With PBEsol, we obtain for AlInGa2SbAs3 [Pm, No. 6] an energy of mixing from AlInGa2Sb4 and AlInGa2As4 in the Pm structure of 3.603 meV/atom.